Calculated properties

[DFT (PBEsol)] tetragonal SnAuCu in I4/mmm: density of states within about 0.2 eV of the Fermi level = 0.296 states/eV per atom
[PBE+D3(BJ)] monoclinic SbNbF8 in C2/m: density of states within about 0.2 eV of the Fermi level = 0.256 states/eV per atom
[DFT-LDA] Sr2TiNbO6 in P4/mmm: density of states within about 0.2 eV of the Fermi level = 0.211 states/eV per atom
[WC] SrAl2GeO6 in P4/mmm, at 2 GPa: density of states within about 0.2 eV of the Fermi level = 0.677 states/eV per atom